Task: estimate the DFT-LDA result for rock-salt MgO ((111) film clamped to the lattice of TiN, space group R-3m, pseudocubic axes a ≤ b ≤ c, single domain at 0 K and fixed strain) (remark: not checked against measurements; functionals give different space groups; r2SCAN+rVV10 misses the rise in permittivity seen in real (Be,Mg)O films).
Answer: relative permittivity normal to the film between −1 and +1 MV/cm 9.50, change in out-of-plane polarization from 0 to 1 MV/cm 0.75 μC/cm² and electrostatic energy density stored at 1 MV/cm along the film normal 0.37 J/cm³

Task: estimate the HSE result for an O vacancy with one H inside, in amorphous InGaO (cation ratio In:Ga = 3:1) (mean of 3 sites, each with 4 In nearest neighbours) (remark: a learned potential made the glass; not checked against measurements; leaves out levels buried in the valence band; some of its traps are shallow in r2SCAN, and may ionise in a larger cell).
Answer: position of the filled Kohn-Sham defect state relative to the CBM, q = -1 -0.36 eV

Task: estimate the ωB97M-V/SMD//B3LYP-D4 result for wet-chemical oxidation of the Ge–Ge bond in the germanium model GeH(OH)₂-GeH₃ with aqueous H₂O₂ as the oxidant (3 additional explicit water molecules, 1 M etchant, stepwise oxidation) (remark: this method missed its lab check; the change with temperature is unreliable; a lower path may exist; ωB97M-V's barriers for Ge and SiGe are far above those from measured etch rates).
Answer: Gibbs energy of activation at 80 °C taken as the largest increase from the reactants or any preceding minimum 151.1 kJ mol⁻¹ and decadic logarithm of the Eyring–Polanyi rate per bond in s⁻¹ at 80 °C with etchant at 1 mol dm⁻³ -9.5

Q: What does rev-vdW-DF2 give for F-precovered Ir(111) (3.9 F per nm²) with adsorbed CH₂OH (surface cell area 1.03 nm²)?
A: The net Bader charge of the adsorbate is 0.08 e, the ΔΦ (after minus before adsorption) is -0.57 eV and the highest unscaled harmonic adsorbate frequency ω_max is 3090 cm^-1.

Q: What does r2SCAN+rVV10 give for (Zn, Hf)-codoped w-Al₀.₆₇Sc₀.₃₃N with Zn on 2.08% and Hf on 2.08% of cation sites (σ = 0, single SQS configuration, Al₃₀Sc₁₆HfZnN₄₈)?
A: The ε⊥(0) relative to c at fixed strain is 9.57 and the c-axis static dielectric constant, strain-clamped is 13.59.

Q: What does transition-state theory on rev-vdW-DF2//r2SCAN+rVV10 give for the reaction Ru(tmm)(CO)3 → Ru(tmm)(CO)2* + CO (Ru(tmm)(CO)3 = tricarbonyl(trimethylenemethane)ruthenium) at a full inhibitor layer of butyltrihydroxysilane (bound by Si(nBu)(OH)3 → SiC4H11O3* + H*; 2.8 per nm²) on methylated amorphous SiO₂ with 2.8 Si-CH₃/nm² and 1.4 OH/nm² (model of SiOCH) (1.45 nm² supercell, gas pressure 10 Pa) (remark: not checked against measurements; a surface atom is drawn up, over an unknown barrier; an unconfirmed saddle; one patch of a glass that a learned potential made; the slab may have a lower form; with estimated vibrations)?
A: The log10 of the first-order rate constant for reaction of the adsorbed species, in s⁻¹, at 250 °C is -8.1.

Q: What does r2SCAN+rVV10 give for a rearranged model of OH-containing a-InGaZnO₄ with HF adsorbed at an areal density of 3.4 nm⁻² (1.16 nm² surface cell) (remark: a rebuilt layer, which a real surface needn't reach; one patch of a glass that a learned potential made)?
A: The mean net atomic charge (Bader) before modification, surface Ga that gains 1 added F neighbours is 1.93 e, the mean Bader charge of surface Ga bonded to 1 added F, after modification is 1.98 e, the pre-modification average Ga–O back-bond distance (bonds that remain unbroken) at surface Ga sites that bind 1 added F is 1.859 Å and the mean bond distance from surface Ga carrying 1 added F to its back-bonded O neighbours, intact bonds, after modification is 1.923 Å.

Task: estimate the transition-state theory on RPBE//r2SCAN+rVV10 result for the etch step (*Si)GeI3 → *SiI + GeI2(g) (GeI2 leaving) on (111) surface of silicon with every outermost atom terminated by a single hydrogen atom (1.15 nm² surface cell) (remark: r2SCAN+rVV10 missed its lab check on barriers).
Answer: log10 of the barrier-crossing rate constant in s⁻¹ at 25 °C -1.1, log10 of the barrier-crossing rate constant in s⁻¹ at 250 °C 4.8 and log10 of the barrier-crossing rate constant in s⁻¹ at 600 °C 8.0

Task: estimate the r2SCAN + T-matrix and Boltzmann transport result for Ga_{In} in bixbyite In₂O₃ (indium site of S₆ point symmetry, charge q = +2, scattering from mobile carriers omitted, [defect] = 1 × 10²⁶ m⁻³) (remark: this method missed its lab check on dopants that give free carriers; the defect's scattering is probably a little low; rough, as an atom is too loosely held to be harmonic).
Answer: lattice thermal conductivity at room temperature with defect scattering from force-constant changes only 9.09 W m-1 K-1

Q: What does ωB97M-V/C-PCM//B3LYP-D4 give for Si-Si bond cleavage in Si(SiH₃)₂(OH)-SiH₃ (a cluster model of silicon) by F⁻ in aqueous solution (no further explicit waters, etchant at 1 mol/L, associative path) (remark: this method missed its lab check; with so few waters the separated reactants lie too high, so the etchant seems too reactive)?
A: The Gibbs energy of activation at 25 °C taken as the largest increase from the reactants or any preceding minimum is 26.9 kJ mol⁻¹ and the decadic logarithm of the Eyring–Polanyi rate per bond in s⁻¹ at 25 °C with etchant at 1 mol dm⁻³ is 8.1.

Task: estimate the transition-state theory with Eckart tunneling on ωB97M-V//ωB97X-D3(BJ) result for the gas-phase oxygen atom transfer (OAT) reaction of MoCl₄ with N₂O forming MoOCl₄ and N₂ (remark: this method missed its lab check on rates; spin-contaminated; needs a change of spin, so may be far slower).
Answer: log10 of the per-collision reaction probability for the singlet pathway at 100 °C in the high-pressure limit -23.8, log10 of the per-collision reaction probability for the singlet pathway at 200 °C in the high-pressure limit -19.7, log10 of the per-collision reaction probability for the singlet pathway at 300 °C in the high-pressure limit -17.0 and log10 of the per-collision reaction probability for the singlet pathway at 400 °C in the high-pressure limit -15.0

Task: estimate the HSE result for the (Hᵢ + V_{Zn}) complex in wurtzite ZnO [P6₃mc] (charge +1, spin 1, about Cs symmetry, nucleus: O with 3 Zn at 1.93 Å and 1 H at 2.20 Å, 3.34 Å from the atom with the most spin).
Answer: l = 1 component of the spin population in the atom's PAW sphere 0.055 electrons

Task: estimate the optB88-vdW//r2SCAN+rVV10 result for the reaction Mo(cht)(CO)3 → C10H7MoO3* + H* (by C-H scission; Mo(cht)(CO)3 = tricarbonyl(cycloheptatriene)molybdenum) at a full inhibitor layer of aniline (bound by aniline → C6H6N* + ½ H2; 2.0 per nm²) on clean W(110) surface (1.48 nm² supercell) (remark: not checked against measurements).
Answer: energy of the transition state with respect to the separated reactants -0.70 eV, activation barrier relative to the adsorbed state 0.21 eV, transition-state destabilization by the inhibitor (positive if raised), inhibited minus uninhibited surface at their respective best sites 4.02 eV and E(adsorbed products) − E(separated reactants) -1.36 eV

Task: estimate the r2SCAN on r2SCAN+rVV10 geometries result for a surface Ru atom (bonded to 9 Ru, and to Ga of the adsorbate; level with the adsorbate-free surface's top heavy atom; one of 3 alike) beside reacted GaEt3 (split into C2H5Ga (on Ru) and 2 × C2H5 (on Ru)) on bare Ru(0001) (coverage 0.99 per nm²) (remark: other products may be lower).
Answer: Bader effective charge of ruthenium in the ground state -0.17 e and Bader charge on Ru in the core-hole state, including the charge of the hole -0.44 e

Q: What does r2SCAN+SOC give for Rh₃P₂ [P4̄m2] (r2SCAN-relaxed structure) (remark: the lattice has imaginary phonons at 295 K in one or more functionals)?
A: The ⟨vF⟩ is 4.22 ×10⁵ m/s.

Task: estimate the r2SCAN+rVV10 result for an isolated slab with 8 metal-atom layers built from bulk P21/c HfO₂ in the (110) orientation (O → 2 F substitution, 3 per 38 Å² on each side) (remark: not checked against measurements).
Answer: cation interlayer distance d_1,2, counted from the surface and averaged over the two sides of the slab 1.595 Å, cation interlayer distance d_2,3, counted from the surface and averaged over the two sides of the slab 2.097 Å, cation interlayer distance d_3,4, counted from the surface and averaged over the two sides of the slab 1.518 Å and cation interlayer distance d_4,5, counted from the surface and averaged over the two sides of the slab 2.098 Å

Q: What does HSE06 on r2SCAN geometries give for a Zn atom (bonded to 4 O; 3.77 Å from the defect) at an O vacancy (charge 0; the missing O was bonded to 1 In, 1 Ga and 1 Zn; nearest metals Ga at 1.6 Å, Zn at 1.8 Å, In at 2.0 Å, Zn at 3.4 Å and Ga at 3.5 Å) in amorphous multicomponent oxide with In, Ga and Zn cations in a mole ratio of 1:2:1 (remark: such values missed their lab check; a learned potential made the glass)?
A: The zinc-67 quadrupolar coupling C_Q is 20.0 MHz.

Q: What does HSE06 + transition-state theory with r2SCAN prefactors give for H_i in a-In-Ga-Zn-O (In:Ga:Zn = 1:3:6) (154-atom supercell, sample 4) (remark: a learned potential made the glass; the activation energy is too high, to judge by measurements)?
A: The log₁₀ Dq (cm² s⁻¹), q = +1, at 100 °C is -14.9, the log₁₀ Dq (cm² s⁻¹), q = +1, at 200 °C is -12.0, the log₁₀ Dq (cm² s⁻¹), q = +1, at 300 °C is -10.2 and the log₁₀ Dq (cm² s⁻¹), q = +1, at 400 °C is -8.9.

Task: estimate the harmonic transition-state theory on rev-vdW-DF2 result for CH₃N(CH₃)CHCH(CH₃)O loss from surface-bound Ni(CH₃N(CH₃)CHCH(CH₃)O), with both fragments remaining adsorbed, on Ni/Si-terminated NiSi(111) (remark: this method missed its lab check on barriers).
Answer: log10 k_fwd (s⁻¹) at 200 °C 6.3, log10 k_fwd (s⁻¹) at 300 °C 7.6, log10 k_fwd (s⁻¹) at 400 °C 8.6 and log10 of the backward rate constant in site⁻¹ s⁻¹ at 300 °C and unit coverages 6.8

Q: What does r2SCAN+rVV10 give for acetic acid adsorbed on clean Mo(110) surface (1.12 nm² supercell) (remark: the adsorbed molecule has a nearly broken bond)?
A: The shortest distance from the molecule's C to the surface's Mo is 2.16 Å, the shortest distance from the molecule's O to the surface's Mo is 2.13 Å, the Δd_max(C–O)/d0 upon adsorption is 20 % and the Bader net charge of the adsorbate is -1.01 e.

Q: What does scalar-relativistic LDA give for the isolated neutral Cs–La diatomic system (collision: head-on, energy: CM frame, electronic state: lowest found) (remark: not checked against measurements)?
A: The distance of closest approach at 1 eV is 2.460 Å, the distance of closest approach at 3 eV is 2.282 Å, the distance of closest approach at 10 eV is 2.008 Å, the distance of closest approach at 30 eV is 1.706 Å, the distance of closest approach at 100 eV is 1.355 Å and the distance of closest approach at 300 eV is 1.032 Å.

Task: estimate the r2SCAN+rVV10 result for the reaction N-H* + SiH3(NiPr2) → N-SiH3* + HNiPr2 (first ligand exchange) on β-Si3N4(0001) with 6.0 NH2 and 6.0 NH per nm² (1.50 nm² cell) (remark: not checked against measurements).
Answer: ΔE_ads before reaction (negative if bound) -0.54 eV, reaction energy ΔE, separated reactants → separated products -0.43 eV, energy change from separated reactants to products still adsorbed on the surface -0.69 eV and energy of desorption of the gaseous product 0.26 eV

Q: What does r2SCAN+rVV10 give for (Zn, Mo)-codoped w-AlN with Zn on 12.5% and Mo on 4.17% of cation sites (stress-free, Al₄₀Zn₆Mo₂N₄₈ SQS supercell, one configuration, monodomain) (remark: not checked against measurements; the gap is narrow, which makes responses unsure)?
A: The second-order elastic constant C11 is 363 GPa, the second-order elastic constant C12 is 138 GPa, the second-order elastic constant C13 is 109 GPa, the second-order elastic constant C33 is 324 GPa and the second-order elastic constant C44 is 103 GPa.

Q: What does scalar-relativistic LDA give for the isolated neutral O–Sb diatomic system (energies in the center-of-mass system, classical scattering by the repulsive branch of the lowest state identified) (remark: not checked against measurements)?
A: The σm at 100 eV is 3.08 Å², the σm at 300 eV is 1.82 Å², the σm at 1000 eV is 0.897 Å² and the σm at 3000 eV is 0.409 Å².